DFT results

According to DFT (LDA), the sodium zinc telluride Na2Zn3Te4 in P-43m has a second-order elastic constant C44 of 6.34 GPa. According to GFN1-xTB (tight binding), the tin silicide SnSi5 in P3m1 has a second-order elastic constant C44 of 30.61 GPa, a Poisson's ratio ν_H in the Hill approximation of 0.295, a Vickers hardness (empirical model) of 5.475 GPa, a longitudinal acoustic velocity (polycrystalline average) of 6.374 km/s, a S-wave velocity of the polycrystalline material of 3.439 km/s and an elastic-constant Debye temperature T_D of 399.6 K. According to PET-MAD-S 1.6 (machine-learned potential), ordered AlAs0.5P0.5 in P3m1 has a second-order elastic constant C44 of 35.85 GPa, a Poisson's ratio ν_H in the Hill approximation of 0.253, a Vickers hardness (empirical model) of 6.636 GPa, a longitudinal acoustic velocity (polycrystalline average) of 6.600 km/s, a S-wave velocity of the polycrystalline material of 3.794 km/s and an elastic-constant Debye temperature T_D of 449.5 K. According to SevenNet-l3i5 (machine-learned potential), ordered Sc0.5In0.5N in P4/mmm has a second-order elastic constant C44 of 92.90 GPa. At the DFT-PBEsol level, rock salt yttrium monobismuthide shows a second-order elastic constant C44 of 22.31 GPa. According to Stillinger-Weber (force field), HgCd7S6Te2 in P3m1 has a second-order elastic constant C44 of 29.02 GPa, a Poisson's ratio ν_H in the Hill approximation of 0.270, a longitudinal acoustic velocity (polycrystalline average) of 4.211 km/s, a S-wave velocity of the polycrystalline material of 2.365 km/s and an elastic-constant Debye temperature T_D of 261.5 K. At the DFT-PBE level, AsBaMg2P in P4mm shows a second-order elastic constant C44 of -2.49 GPa. At the SevenNet-l3i5 (machine-learned potential) level, CoNi2O6S in R3 shows a second-order elastic constant C44 of 29.65 GPa. At the MACE-MPA-0 (machine-learned potential) level, the lead copper oxide PbCuO2 in P4/mmm shows a second-order elastic constant C44 of 21.96 GPa, a Poisson's ratio ν_H in the Hill approximation of 0.340, a longitudinal acoustic velocity (polycrystalline average) of 4.159 km/s, a S-wave velocity of the polycrystalline material of 2.050 km/s and an elastic-constant Debye temperature T_D of 282.9 K. At the MACE-MPA-0 (machine-learned potential) level, the scandium indium aluminum nitride ScIn2Al3N6 in P3m1 shows a second-order elastic constant C44 of 43.01 GPa, a Poisson's ratio ν_H in the Hill approximation of 0.326, a longitudinal acoustic velocity (polycrystalline average) of 7.170 km/s, a S-wave velocity of the polycrystalline material of 3.639 km/s and an elastic-constant Debye temperature T_D of 516.2 K. According to PET-OMAD-S (machine-learned potential), WZ aluminium arsenide has a second-order elastic constant C44 of 29.51 GPa. According to PET-OMAD-S (machine-learned potential), Sb4Si3 in P63/m has a second-order elastic constant C44 of 15.77 GPa. According to PET-OMat-S (machine-learned potential), C2MnNiO6 in R-3 has a second-order elastic constant C44 of 43.66 GPa, a Poisson's ratio ν_H in the Hill approximation of 0.291, a longitudinal acoustic velocity (polycrystalline average) of 6.823 km/s, a S-wave velocity of the polycrystalline material of 3.701 km/s and an elastic-constant Debye temperature T_D of 570.0 K. According to PET-OMat-S (machine-learned potential), L10 PdZn in P4/mmm has a second-order elastic constant C44 of 73.99 GPa, a Poisson's ratio ν_H in the Hill approximation of 0.336, a longitudinal acoustic velocity (polycrystalline average) of 4.586 km/s, a S-wave velocity of the polycrystalline material of 2.280 km/s and an elastic-constant Debye temperature T_D of 312.7 K. According to PET-OMAD-S (machine-learned potential), the beryllium mercury cadmium telluride BeHg2Cd2Te5 in R3m has a second-order elastic constant C44 of 12.97 GPa. According to PET-OMat-S (machine-learned potential), the iron cobalt indium silicide Fe2Co4InSi in R-3m has a second-order elastic constant C44 of 65.32 GPa. At the MACE-MPA-0+D3(BJ) (machine-learned potential) level, In8Se5S3 in P3m1 shows a second-order elastic constant C44 of 11.03 GPa. According to revPBE, elemental iron (Fe) in Fm-3m (remark: doubtful) has a second-order elastic constant C44 of 248.6 GPa, a Poisson's ratio ν_H in the Hill approximation of 0.243, a longitudinal acoustic velocity (polycrystalline average) of 7.586 km/s, a S-wave velocity of the polycrystalline material of 4.421 km/s and an elastic-constant Debye temperature T_D of 670.5 K. Experimentally, Fe (Im-3m) has a longitudinal speed of sound of 5.96 km/s (bulk (plate) velocity). Experimentally, Fe (phase not stated) has a transverse speed of sound of 3240 m/s (polycrystal, 293 K, isotropic, unbounded solid). Experimentally, Fe (α, Im-3m) has a Debye temperature of 467 K (bulk). Experimentally, Fe (α, bcc, Im-3m) has a Poisson's ratio of 0.29. At the MACE-MPA-0+D3(BJ) (machine-learned potential) level, YSi2NbO8 in I-4m2 shows a second-order elastic constant C44 of 73.82 GPa, a Poisson's ratio ν_H in the Hill approximation of 0.322, a longitudinal acoustic velocity (polycrystalline average) of 8.206 km/s, a S-wave velocity of the polycrystalline material of 4.203 km/s and an elastic-constant Debye temperature T_D of 623.9 K. According to PET-OMAD-S (machine-learned potential), CMoN2Nb2 in P3m1 has a second-order elastic constant C44 of 39.91 GPa, a Poisson's ratio ν_H in the Hill approximation of 0.394, a longitudinal acoustic velocity (polycrystalline average) of 6.535 km/s, a S-wave velocity of the polycrystalline material of 2.738 km/s and an elastic-constant Debye temperature T_D of 420.8 K. At the PET-OMAD-S (machine-learned potential) level, the aluminum niobium carbide AlNbC2 in P63mc shows a second-order elastic constant C44 of 60.43 GPa, a Poisson's ratio ν_H in the Hill approximation of 0.349, a longitudinal acoustic velocity (polycrystalline average) of 6.937 km/s, a S-wave velocity of the polycrystalline material of 3.340 km/s and an elastic-constant Debye temperature T_D of 475.0 K. According to MACE-MPA-0 (machine-learned potential), NbPtAl2 in I-4m2 has a second-order elastic constant C44 of 61.64 GPa and a Poisson's ratio ν_H in the Hill approximation of 0.361. According to PET-MAD-S 1.6 (machine-learned potential), the magnesium cadmium zinc sulfide MgCd3Zn2S6 in P3m1 has a second-order elastic constant C44 of 16.84 GPa, a Poisson's ratio ν_H in the Hill approximation of 0.354, a longitudinal acoustic velocity (polycrystalline average) of 4.657 km/s, a S-wave velocity of the polycrystalline material of 2.214 km/s and an elastic-constant Debye temperature T_D of 261.0 K. At the PET-MAD-S 1.6 (machine-learned potential) level, intermetallic TaAl5 in P6322 shows a second-order elastic constant C44 of 73.56 GPa. At the rigid-ion Morse (force field) level, GeMg2O6Ti in R3 shows a second-order elastic constant C44 of 80.88 GPa, a Poisson's ratio ν_H in the Hill approximation of 0.290, a longitudinal acoustic velocity (polycrystalline average) of 8.334 km/s, a S-wave velocity of the polycrystalline material of 4.534 km/s and an elastic-constant Debye temperature T_D of 696.1 K. At the PET-OMat-S (machine-learned potential) level, the potassium magnesium antimonide KMgSb in P4/nmm shows a second-order elastic constant C44 of 11.03 GPa, a Poisson's ratio ν_H in the Hill approximation of 0.237, a longitudinal acoustic velocity (polycrystalline average) of 3.592 km/s, a S-wave velocity of the polycrystalline material of 2.109 km/s and an elastic-constant Debye temperature T_D of 217.8 K. At the MACE-MPA-0 (machine-learned potential) level, SrPbHf2O6 in P4/mmm shows a second-order elastic constant C44 of 74.90 GPa, a Poisson's ratio ν_H in the Hill approximation of 0.272, a longitudinal acoustic velocity (polycrystalline average) of 5.760 km/s, a S-wave velocity of the polycrystalline material of 3.221 km/s and an elastic-constant Debye temperature T_D of 440.1 K. At the DFT-PBEsol level, PdAu in Pm-3m shows a second-order elastic constant C44 of 100.9 GPa and a Poisson's ratio ν_H in the Hill approximation of 0.404. At the PET-OMat-S (machine-learned potential) level, W2NbCrN4 in P3m1 shows a second-order elastic constant C44 of 151.3 GPa, a Poisson's ratio ν_H in the Hill approximation of 0.260, a longitudinal acoustic velocity (polycrystalline average) of 6.778 km/s, a S-wave velocity of the polycrystalline material of 3.861 km/s and an elastic-constant Debye temperature T_D of 591.3 K. At the DFT-PBE level, AlAs2Ga2Sb in I-4m2 shows a second-order elastic constant C44 of 44.01 GPa, a Poisson's ratio ν_H in the Hill approximation of 0.240, a Vickers hardness (empirical model) of 5.362 GPa, a longitudinal acoustic velocity (polycrystalline average) of 4.688 km/s, a S-wave velocity of the polycrystalline material of 2.742 km/s and an elastic-constant Debye temperature T_D of 306.9 K. According to PET-OMat-S (machine-learned potential), the potassium lead phosphide K4PbP2 in R-3m has a second-order elastic constant C44 of 7.65 GPa, a Poisson's ratio ν_H in the Hill approximation of 0.251, a longitudinal acoustic velocity (polycrystalline average) of 3.102 km/s, a S-wave velocity of the polycrystalline material of 1.789 km/s and an elastic-constant Debye temperature T_D of 174.1 K. According to PET-MAD-S 1.6 (machine-learned potential), the copper zinc scandium sulfide CuZn2ScS4 in I-42m has a second-order elastic constant C44 of 34.01 GPa.